| crystal | system | method | remark | result |
|---|---|---|---|---|
| dissociation of adsorbed CH₃CH₂I into adsorbed CH₂CH₂I and H on F-precovered Mo(110) (10.7 F atoms per nm²) | 1.12 nm² cell | r2SCAN+rVV10//rev-vdW-DF2 | the same calculation in rev-vdW-DF2 missed its lab check on clean surfaces' barriers; the layer has a lower arrangement that the search missed; the barrier may be too high, as the path starts above the reactants' lowest state; the layer rearranges into a higher form than its reference, and a lower one may exist | activation barrier from the adsorbed reactant 0.95 eV |
| HCOOH* → CHOH* + O* on acac-precovered Ir(111) (3.1 acac/nm²) | 1.61 nm² cell, acac: acetylacetonate | optB88-vdW//rev-vdW-DF2 | the same calculation in rev-vdW-DF2 missed its lab check on clean surfaces' barriers; the layer rearranges into a lower form than its reference; the layer has a lower arrangement that the search missed; counts from the reactant's rearranged layer; the top may be too high, as its layer is in a higher form than the reactant's; the search may have missed a lower arrangement of the layer | activation barrier from the adsorbed reactant 1.85 eV; reverse activation barrier from the separately adsorbed products 0.67 eV |
| reaction O₂* → 2 O* on Ru(101̄5) precovered with 2.4 Me-amd per nm² | 1.69 nm² cell, Me-amd: N,N'-dimethylacetamidinate | rev-vdW-DF2 | this method missed its lab check on clean surfaces' barriers; an adsorbed state may be short-lived; it may split as it lands | activation barrier from the adsorbed reactant 0.01 eV |
| H₂O* → OH* + H* on acac-precovered Rh(111) (1.9 acac/nm²) | 1.57 nm² cell, acac: acetylacetonate | RPBE//rev-vdW-DF2 | - | activation barrier from the adsorbed reactant 1.09 eV; reverse activation barrier from the separately adsorbed products 0.77 eV |